Calculated properties

formula & symmetry & system & method & remark & result \\
\hline
1T-TaS2 & P-3m1 & +1.2% uniaxial strain along [11-20] & DFT (LDA) & - & DOS within ~0.2 eV of EF 0.544 states/eV per atom; Fermi velocity averaged over the Fermi surface 4.958 10⁵ m/s \\
B3V2 & Cmcm & +3% uniaxial strain along [100] & SOGGA & - & DOS within ~0.2 eV of EF 0.401 states/eV per atom; energy relative to the unstrained structure 10.20 meV per atom; longitudinal stress in uniaxial tension (+) or compression (−) 13.24 GPa \\
Au3F2S & Immm & +2.4% uniaxial strain along [100], other dimensions held & r2SCAN+D3(BJ)-ATM & - & DOS within ~0.2 eV of EF 0.223 states/eV per atom; energy relative to the unstrained structure 3.419 meV per atom; longitudinal stress in uniaxial tension (+) or compression (−) 2.725 GPa \\
AlMg4Zn & I422 & - & SCAN & - & DOS within ~0.2 eV of EF 0.381 states/eV per atom \\
Au2Sc3Sn3 & P-62m & - & hybrid DFT (HSE06) & - & DOS within ~0.2 eV of EF 0.497 states/eV per atom \\
Al4FeNi3 & P4/mmm & - & DFT (LDA) & - & DOS within ~0.2 eV of EF 0.592 states/eV per atom \\
BaMgSr & Imma & on the lattice of BaCaMg & AM05 & - & DOS within ~0.2 eV of EF 1.388 states/eV per atom \\
Ag4AuIn & P3m1 & - & DFT-PBEsol & doubtful & DOS within ~0.2 eV of EF 0.264 states/eV per atom \\